With r²SCAN+rVV10, we obtain for a free-standing (101) film of 5 cation layers cut from tetragonal (P42/nmc) ZrO2 (indexed on a 3.6 × 3.6 × 5.2 Å cell, bare) (remark: not checked against measurements) a d_1,2 (cation layers numbered from the surface, mean of both surfaces) of 2.905 Å and a d_2,3 (cation layers numbered from the surface, mean of both surfaces) of 2.947 Å.